With BEEF-vdW, we obtain for InY₃N (space group Pm-3m) ((001) plane strained biaxially by +2.25%, remaining dimensions unchanged) an average DOS within approximately ±0.2 eV of the Fermi level of 0.451 states/eV per atom, a strain-induced change in total energy of 14.11 meV per atom and a half-trace of the in-plane stress tensor (compression negative) of 4.248 GPa.